DFT results

TASK gives a near-interface V_Ga for SiO2 on polar-face Al0.25Ga0.75N (in Al0.25Ga0.75N, 1.2 Å from interface 2 (Al0.25Ga0.75N (000-1), N face, against SiO2), 4 N neighbours) (remark: one site in one model; the defect moves or rebonds away from this site; not converged with the cell's size; an unsure charge correction; the same calculation in HSE06 missed its lab check) an E(-2/-3) − EV, with EV of Al0.25Ga0.75N of 1.76 eV. DFT (r2SCAN) predicts that a Ga dangling bond (backed by three N) with added NH2 near the interface of Al2O3 on Al0.25Ga0.75N(0001) (0.8 Å into the Al0.25Ga0.75N from interface 1, the Ga face, (0001), of Al0.25Ga0.75N against Al2O3) (remark: one site in one model; the glass itself may hold the carrier; a lower structure may be missing; the passivant also bonds to other atoms; its depth differs with its charge; the same calculation in HSE06 missed its lab check) has an E(+2/0) − EV, with EV of Al0.25Ga0.75N of 0.07 eV.